ScIn$_{2}$YN$_{4}$ [P3m1] | r²SCAN | calculated energy band gap: 1.2 eV
NaAgClBr [R3m], biaxial ε$_{∥}$ = -1.5%, (0001) plane | GGA-PBEsol | static dielectric constant ε$_{0}$: 9